When the (112̄0) surface plane of BaSbAs (P3m1, trigonal) (t_film = 14.4 Å) is calculated with DFT (PBEsol), the work function Φ is 3.49 eV. When the (010) surface plane of CsRbTlBi (Imm2, orthorhombic) (t_film = 12.5 Å) is calculated with DFT (PBEsol), the surface energy σ is 0.19 J/m^2. When Mg₂Co₄As₃P (Amm2, orthorhombic) is calculated with r2SCAN meta-GGA, the density of states within about 0.4 eV of the Fermi energy is 0.399 states/eV per atom, the spin polarization ratio near the Fermi energy is 14.85 % and the largest local spin magnetic moment μ_spin is 0.703 Bohr magnetons. When a neutral As-on-Mn antisite (site 1 of 2) in LiMnAsO5 (P-1) (32-atom cell, from the pure elements) is calculated with r2SCAN meta-GGA (remark: doubtful: two programs disagree under PBEsol), the defect formation energy is 2.07 eV. We ran r²SCAN+D3(BJ)-ATM on the (10-11) surface of AlB2 (P6/mmm) (10.2 Å film) and found that its density of states within about 0.2 eV of the Fermi energy is 0.085 states/eV per atom. We ran HISS on Pd₂Ni (Immm, orthorhombic) and found that its density of states within about 0.2 eV of the Fermi energy is 0.378 states/eV per atom, its spin polarization ratio near the Fermi energy is -50.59 % and its largest local spin magnetic moment μ_spin is 1.481 Bohr magnetons. When the (11-20) surface of Ti2GaC MAX phase (P63/mmc) (6.1 Å film) is calculated with r2SCAN meta-GGA, the work function Φ is 3.14 eV. We ran PET-OMat-S (machine-learned potential) on Ti2CuAl3 (P63/mmc) and found that its lowest zone-center optical phonon frequency (negative if imaginary) is 105.8 1/cm. We ran r2SCAN meta-GGA on the (101̄0) surface plane of Y₃RuAl₃Sn₂ (P6̄2m, hexagonal) (t_film = 12.4 Å) and found that its density of states within about 0.2 eV of the Fermi energy is 0.422 states/eV per atom. When a neutral In vacancy (12-fold site) in Ag₄CuIn (Cm, monoclinic) (36-atom simulation cell, with respect to the elemental phases) is calculated with HSE06 hybrid DFT (remark: doubtful: it includes the strain energy of another functional's geometry), the defect formation energy is 0.50 eV. When a thin (100)-oriented layer of Rb₂NiH₄ (thickness ≈ 9 Å, indices referred to the ordered cell, F substituted for the outermost H) is calculated with DFT (PBEsol), the electron affinity (EA) is 2.63 eV. We ran DFT (PBEsol) on CdGa₂SnAs₄ (I4̄2m, tetragonal) and found that its computed energy separation between the highest filled and lowest empty states is 0.000 eV. We ran r2SCAN meta-GGA on Br substituting for Te (site 1 of 2) in Y8GeP3Te4 (R-3m) (1 in 8) and found that its density of states within about 0.4 eV of the Fermi energy is 0.338 states/eV per atom. When the (112̄0) surface plane of Y₃C₂ (R3̄m, rhombohedral) (t_film = 3.6 Å) is calculated with r2SCAN meta-GGA, the density of states within about 0.2 eV of the Fermi energy is 0.562 states/eV per atom. When the (110) surface plane of Rb₂VF₂Cl₄ (C2/m, monoclinic) (t_film = 5.6 Å) is calculated with HSEsol, the ionization potential is 7.60 eV. When La₂IrPt₃Si₄ (P4̄m2, tetragonal) is calculated with r²SCAN+SOC, the density of states within about 0.4 eV of the Fermi energy is 0.449 states/eV per atom. We ran DFT (PBEsol) on SrAs₂Se₂S₂ (P1, triclinic) (remark: doubtful) and found that its hole effective mass m_h* harmonically averaged over directions is 1.029 m0. We ran PET-OMat-S (machine-learned potential) on Mn₂FeGe (F4̄3m, cubic) and found that its atomic volume is 11.6 Å³/atom. We ran HSE06 hybrid DFT on a neutral Ti interstitial in Ti6FeIn2 (P-62m) (27-atom cell) and found that its density of states within about 0.4 eV of the Fermi energy is 0.703 states/eV per atom. We ran r2SCAN meta-GGA on LaFeAl4 (Pmma) and found that its density of states within about 0.4 eV of the Fermi energy is 0.577 states/eV per atom. When CsZnInCl₆ (P312, trigonal) is calculated with DFT (PBEsol), the elastic modulus C33 is 21.98 GPa, the elastic modulus C44 is 6.46 GPa, the Voigt-Reuss-Hill Poisson ratio ν_VRH is 0.325, the isotropic aggregate V_P is 3.014 km/s, the polycrystalline transverse sound velocity is 1.534 km/s and the elastic Debye temperature θ_D is 162.8 K. We ran SevenNet-0 (machine-learned potential) on the (111) surface plane of vacancy-ordered double perovskite Cs₂TeBr₆ (Fm3̄m, cubic) (t_film = 18.8 Å) and found that its surface energy σ is 0.03 J/m^2. When the (110) surface plane of HfWO₄ (I4₁md, tetragonal) (t_film = 9.6 Å) is calculated with MS-PBEl, the ionization potential is 4.07 eV. When a 2D sheet of Pt₄S₃Se₃Te₂ (Cm, monoclinic) (2 ML) is calculated with HSE06+D3(BJ), the computed VBM–CBM gap is 0.29 eV.